First-principles data

At the r²SCAN+rVV10 level, an orthorhombic Nb2B3 (010)/cubic AlP (110) junction shows a shortest distance across of 2.44 Å and an interface dipole of -0.99 eV.
According to r²SCAN+rVV10, BL Re3Se4Cl has a work of separation of 0.35 J/m², a shear stiffness of 19.8 GPa/nm and a gap between the layers' outermost nuclei of 0.201 Å.
According to DFT-r2SCAN, ZrNi2Si2 deposited on InP (001) has an interface energy of 0.19 J/m².
According to DFT-r2SCAN, TiAl3 deposited on ZnSe (001) has an interface energy of 0.76 J/m².
According to r²SCAN with HSE06 band edges, VP deposited on Si (110) (remark: this method failed its lab check) has an electron barrier of 0.51 eV and a hole barrier of 0.61 eV.
At the dielectric-dependent PBE0 level, a-Sc0.6Ti0.4O1.7 on top of Ge (remark: a learned potential made the glass; this method failed its lab check) shows a computed insulator gap of 5.232 eV.
At the r²SCAN with HSE06 band edges level, a crystalline W3HfN4/a-Al2O3 gate stack (remark: a learned potential made the glass; doubtful) shows a hole barrier of 3.875 eV.
At the r²SCAN+rVV10 with HSE06 band edges level, tetragonal HfH2 (101) on a tetragonal KInTe2 (100) substrate (remark: this method failed a lab check: a barrier's change between two metals on one substrate) shows an electron barrier of -0.05 eV and a hole barrier of 1.66 eV.
According to r²SCAN with hybrid band edges, a-Be2Y2O5 on top of monolayer MoS2 (remark: a learned potential made the glass; this method failed its lab check) has an electron barrier of 3.747 eV and a hole barrier of 0.743 eV.
At the HSE06 + SOC level, AlxGa1−xN (x = 0.625)/AlN, (10−10) orientation, at the in-plane lattice constant of AlN (remark: this method failed a lab check: barrier for holes) shows a hole barrier from the first layer into the second of 0.378 eV.
At the r²SCAN+rVV10 with HSE06 band edges level, P63mc CdSe(10-10) on I41/a BaWO4(101) shows a valence offset (film less substrate) of 2.19 eV and a conduction offset (film less substrate) of -2.57 eV.
According to r²SCAN+rVV10 with HSE06 band edges, the SiH/WSTe vdW heterojunction (remark: this method failed a lab check: barrier for holes) has a hole barrier from the lower sheet into the upper of 0.944 eV.
At the r²SCAN with HSE06 band edges level, crystalline Nb3TiN4 on amorphous HfO2 with 2 O/nm² between them (remark: a learned potential made the glass; doubtful) shows a hole barrier of 3.469 eV.
According to r²SCAN+rVV10, Al(111) on YB6(111) (calcium hexaboride structure) has a work of separation of 1.49 J/m², a work of adhesion (at most twice the metal's surface energy) of 1.49 J/m², a contact angle of 63 degrees and a spacing of 1.82 Å.
At the DFT-r2SCAN level, MoSi2(001)/Si(110) contact with Bi dopant atoms on interfacial Si sites (0.8 x 10^14 cm^-2) (remark: the contact is strongly strained; the reference site may not be converged; an idealized interface; this method failed its lab check) shows a segregation energy (from the interior of Si) of -1.01 eV and a segregation energy (from the interior of MoSi2) of -2.86 eV.
According to r²SCAN with hybrid band edges, a-Ge0.7Si0.3O2 on top of 4H-SiC (remark: a learned potential made the glass; this method failed a lab check: barrier for electrons) has an electron barrier of 0.499 eV.
According to DFT-r2SCAN, Sb in place of Ge at the interface of GeO2 on Ge(001) (1.55×10¹⁴ per cm²) (remark: an idealized interface; this method failed its lab check) has a segregation energy (from the interior of Ge) of -0.16 eV.
At the r²SCAN with HSE06 band edges level, Na deposited on ZnO (000-1) (remark: this method failed its lab check) shows an electron barrier of 0.16 eV and a hole barrier of 2.34 eV.
At the r²SCAN+rVV10 level, an orthorhombic PtGe (011)/orthorhombic PbZrO3 (011) junction (remark: this method failed a lab check: work of separation) shows a work of separation of 1.26 J/m².
At the r²SCAN+rVV10 with HSE06 band edges level, Fm-3m Rb2S(110) on F-43m BN(110) shows a valence offset (film less substrate) of 1.89 eV and a conduction offset (film less substrate) of -0.94 eV.
At the r²SCAN+rVV10 with HSE06 band edges level, δ-Ni2Si (100) on a cubic BAs (110) substrate (remark: this method failed a lab check: a barrier's change between two metals on one substrate) shows an electron barrier of 1.34 eV and a hole barrier of 0.41 eV.
At the r²SCAN+rVV10 level, a cubic GeTe (110)/pyrochlore La2Zr2O7 (110) junction shows a work of separation of 0.52 J/m², a shortest distance across of 1.83 Å and an interface dipole of 1.31 eV.
At the r²SCAN with HSE06 band edges level, LaPd5 on diamond(111) (remark: this method failed its lab check) shows an electron barrier of 3.86 eV and a hole barrier of 1.43 eV.
According to r²SCAN+rVV10, a Cu3Au (111)/TiO2 (101) (anatase structure) stack has a spacing of 2.07 Å.